DFT results

gaseous Pt(OH)(dmap)⁻, doublet, anion of: (1-dimethylamino-2-propoxo)(hydroxo)platinum by ωB97X-D3(BJ) => smallest platinum–oxygen internuclear separation (central atom to ligand) 2.041 Å, longest Pt–O distance from the central atom to a ligand 2.064 Å, distance between Pt and N 2.270 Å, smallest angle subtended at platinum by its nitrogen and oxygen neighbours 82 °, largest N–Pt–O bond angle 95 °, O–Pt–O angle 176 °